According to r²SCAN+U, tetragonal CaCuF4 (space group No. 140) has a crystallographic density Dx of 4.00 g/cm^3 and a decomposition energy (negative if stable) of -13 meV atom⁻¹.

According to r²SCAN+U, Bi7Cu16NbO32 (space group C2) has an average volume per atom of 11.4 Å3/atom.

According to HSE06 with spin-orbit coupling where it matters, averaged at 300 K, over all directions, tetragonal BeGa2S4 (space group No. 121) has an average hole effective mass (HSE06) of 1.15 m_0.

At the r²SCAN+rVV10 level, orthorhombic ordered CdTe0.8S0.2 (space group No. 44) shows a donor level depth EC − ED (hydrogenic model) of 12.9 meV, a hydrogenic donor radius of 53.3 Å and a total (electronic + ionic) dielectric constant ε0 for screening of a point charge of 10.5.

According to r²SCAN+rVV10, jagüéite (Cu2Pd3Se4) has an average volume per atom of 17.3 Å3/atom.

According to DFT (r2SCAN), trigonal FeCo4Al (space group No. 156) (remark: 73% if the elements aren't told apart) has a fraction of the Wulff shape covered by the predominant {hkl} family of 41 %.

At the hybrid DFT (HSE06) level, Na2ZnSnO4 (space group P2/m) shows a computed band gap of 3.44 eV.

According to r²SCAN+rVV10, La4N3 (space group C2/m) has a highest magnetic moment on any atom of 0.04 μB, a Js of 0.06 T and a magnitude of the spin polarisation of the Fermi-level density of states of 4 %.